First-principles data

At the DFT-HSE06 level, Ir₃Ti₂Sr in P4/mmm, tetragonal (on the lattice of LaTi2Ir3) shows a computed bandgap of 0.00 eV.
At the DFT (LDA) level, Ru₃MnSc₂Si₄ in C222, orthorhombic shows a computed bandgap of 0.00 eV.